Crystal & System & Functional & Remark & C 1s BE (vs. E_vac of the adsorbate-free surface, one-point calibration to experiment) [eV] \\
\hline
dehydrated amorphous SiO2 with strained, exposed Si sites and 1.4 free OH/nm² & C atom (bonded to H and 2 N; C-N 1.33 Å) of intact adsorbed 1,2,4-triazole, adsorbed at a surface density of 0.69 × 10¹⁴ per cm² & HSE06 ΔSCF on r2SCAN+rVV10 geometries & its lab check passed, but had no case like this; one small patch, and a learned potential made the glass; the surface is metastable, as it has a lower form; less sure, as electrons probably drifted into a level that the hole pulls down & 294.50 \\